Computed values

1. alpha-cristobalite SiO2 (space group P41212): PBE energy per atom referenced to the I4/mmm structure -7.73 meV atom⁻¹